DFT results

A two-dimensional crystal of Ga$_{3}$Se$_{2}$S was studied in AM05, where its theoretical bandgap equals 2.0 eV.
WSe$_{3}$ in P$\bar{1}$, no. 2 was studied in B3LYP (remark: doubtful: the run may have ended in a false, metastable or unconverged electronic or spin state), where its theoretical bandgap equals 0.0 eV.
Within HSE06@PBE, AlBN$_{2}$ in P3m1, no. 156 (-3% biaxial strain in the (0001) plane) is found to have a theoretical bandgap of 4.4 eV.
Pb$_{2}$ZrTiO$_{6}$ in P4mm, no. 99 (-1.2% biaxial strain in the (001) plane) was studied in HSE06 hybrid DFT, where its theoretical bandgap equals 3.0 eV.
CHf2O6 in C222 was studied in DFT (PBEsol), where its theoretical bandgap equals 4.4 eV.
ZnSiN$_{2}$ in P3m1, no. 156 was studied in GLLB-SC, where its theoretical bandgap equals 1.8 eV.
Within PBE+D3(BJ), Li$_{2}$InSb in P4/mmm, no. 123 (+2.4% biaxial strain in the (001) plane) is found to have a theoretical bandgap of 0.0 eV.
Within LAK, SnSi$_{7}$ in R3m, no. 160 is found to have a theoretical bandgap of 0.5 eV.
Hf$_{3}$ZrO$_{8}$ in P$\bar{4}$2m, no. 111 (-2.25% biaxial strain in the (001) plane) was studied in DFT (PBE), where its theoretical bandgap equals 4.6 eV.
Within HSE06 hybrid DFT, a two-dimensional crystal of WS$_{2}$ (+1.5% biaxial strain in its plane) is found to have a theoretical bandgap of 2.3 eV.
rhombohedral BaTiO$_{3}$ in R3m, no. 160 (-3% biaxial strain in the (0001) plane) was studied in GLLB-SC, where its theoretical bandgap equals 4.4 eV. Experiment gives unstrained BaTiO3 (tetragonal perovskite) a band gap of 3.2 eV (approximate value).
Within GW (G₀W₀@PBE), 3C-SiC in F$\bar{4}$3m, no. 216 (at 7.5 GPa) is found to have a theoretical bandgap of 2.2 eV. In experiments on SiC (3C, F-43m) at ambient pressure, the band gap is 2.3 eV (indirect).